At the DFT (r2SCAN) level, an O atom (bonded to 1 In, 1 Ga and 1 Zn; 2.54 Å from the defect) at an O vacancy (charge +2; the missing O was bonded to 2 In and 1 Ga; nearest metals In at 2.2 Å, Ga at 2.3 Å, In at 2.4 Å, In at 3.3 Å and Ga at 3.6 Å) in low-density a-InGaZnO4 model with ρ = 5.53 g·cm⁻³ (remark: such values missed their lab check; a learned potential made the glass) shows a quadrupole coupling C_Q of ¹⁷O of 4.02 MHz and a field-gradient asymmetry η of 0.63.